DFT (r2SCAN) predicts that K2Al(SO4)F3 (Pbcn, #60) has a gap slope with pressure of 145 meV/GPa, a calculated gap slope with log volume of -5.34 eV, a calculated least direct gap slope with log volume of -5.36 eV and a hydrostatic bulk modulus of 36.8 GPa. DFT (r2SCAN) predicts that Ti2CuZn3 (Pmm2, #25) has a plasma frequency of 2.90 eV, a rms Fermi velocity of 3.32 ×10⁵ m/s, a resistivity times mean free path of 20.7 ×10⁻¹⁶ Ω m², a lowest plasma frequency of 1.52 eV, a highest plasma frequency of 4.46 eV and a resistivity times mean free path along best axis of 9.48 ×10⁻¹⁶ Ω m².